Calculated properties

trigonal CsNO2 (space group P3_121) by DFT (PBEsol) → volume 19.6 A^3/atom
tetragonal CO2 (space group P4_2/mnm), P41212 before optimization by r2SCAN meta-GGA → calculated E_gap 7.20 eV